DFT results

r²SCAN+D4 gives H₄P₂O₂ [P1] a volume of 11.5 Å³/atom.

Experiment gives TlFeCl3 (P63/mmc) a Curie-Weiss temperature of 2 K (fit above about 80 K). r²SCAN+U+rVV10 fit to orders gives TlFeCl₃ [Cmmm] a spin-wave bandwidth (total-energy mapping method) of 32 meV, a θCW (fit to energies of magnetic configurations) of -304 K and a spin-wave velocity vsw from exchange constants fitted to different magnetic orders of 14.3 km/s.

r²SCAN gives EuRhSi₃ [I4mm] a net magnetic moment μ of 0.00 μB per atom.

HSE06 gives RbNb₂WRe₃Te₆ [Pm] a computed direct gap Eg^dir of 1.19 eV.

r²SCAN+D3 predicts that SrZrSe₃ [Pnma] has a volume of 25.7 Å³/atom.

r²SCAN gives Y3BiO4Br4 [P4mm] a net magnetic moment μ of 0.00 μB per atom.

r²SCAN+rVV10 gives MnThO [P2₁/m] (no spin) a volume of 17.1 Å³/atom.

As measured, Sb2O3 (phase not stated) has a band gap of 4.2 eV. PBE gives Sb₂O₃ [R3̄m] a computed band gap of 3.03 eV.